Calculated properties

hafnium oxide (HfO<sub>2</sub>) [Pca2<sub>1</sub>], pair made of a H interstitial and a H interstitial, charge state -2, C1 symmetry; PBEsol at r2SCAN's lattice; bond length H-Hf (the shortest at the defect, 96-site cell, one k-point): 1.908 Å; mean distance from H to 2 Hf neighbours (for the defect's H with the longer distance to its nearest Hf, 96-site cell, one k-point): 1.981 Å